DFT results

formula	symmetry	system	method	remark	result
VHfSi4C6	#8	-	r2SCAN meta-GGA	-	magnetization M 0.08 μB/atom
ordered Pt2AgIn0.5Ga0.5	#123	(001) biaxial strain, ε∥ = +2%, ε⊥ = 0	PET-MAD-S 1.6 (machine-learned potential)	-	total energy per atom referenced to zero strain 11.95 meV per atom; average of the two in-plane principal stresses (tension taken as positive) 5.620 GPa
Fe3Ni4Si	I4/mmm	-	GGA-PBEsol	without LO-TO splitting	top zone-centre optical mode 335 1/cm
SnC14Si	R3m	-	r2SCAN meta-GGA	-	formation enthalpy 0.63 eV atom⁻¹
AlSe2	#194	-	PBEsol+D3(BJ)	doubtful	D(E) averaged from about 0.2 eV below to about 0.2 eV above EF 0.361 states/eV per atom
CuCa2SrSi2O8	#164	-	GGA-PBEsol	-	formation enthalpy -2.68 eV atom⁻¹
cadmium germanium diphosphide (CdGeP2)	#115	lattice fixed to that of CdSnP2	r2SCAN meta-GGA	-	mean nearest-neighbour distance 2.514 angstrom; mean distance d_avg of the 4 nearest atoms from the Ge site 2.476 angstrom
MnRu	#123	-	HSE06 hybrid DFT	doubtful: it relaxed to a cell whose proportions differ from the given one's by over 8%	K0 141 GPa
Hg5MgSeTe5	#156	uniaxial strain ∥ [1-100]: -1.5%	HSE06 hybrid DFT	-	theoretical Eg^dir 0.163 eV
VTiNb2O8	#65	-	r2SCAN meta-GGA	-	crystallographic density Dx 5.142 g/cm^3; mean nearest-neighbour distance 1.984 angstrom; unit-cell parameter a 6.581 angstrom; b-axis length 6.679 angstrom; unit cell dimension c 6.063 angstrom; mean distance d_avg of the 6 nearest atoms from the Nb site 2.004 angstrom
SnCd5Ca5Li	#44	-	r2SCAN meta-GGA	-	cell volume per atom 26.3 Å³ per atom
Mg2AlVO6	R3	-	GGA-PBEsol	-	cell volume per atom 9.6 Å³ per atom
Sb2AsTe	#10	P2/m chemical order, 67% hetero-pairs	r2SCAN meta-GGA	doubtful	cell volume per atom 28.0 Å³ per atom
Co4Sc5Sb	#123	moments aligned ferromagnetically	DFT-LDA	-	magnetization M 0.02 μB/atom
Nb4VCo5	P4/mmm	on the lattice of Nb4VRh5	GGA-PBEsol	-	D(E) averaged from about 0.2 eV below to about 0.2 eV above EF 1.216 states/eV per atom
Ag4Ni7	#12	-	SevenNet-l3i5 (machine-learned potential)	-	cell volume per atom 13.6 Å³ per atom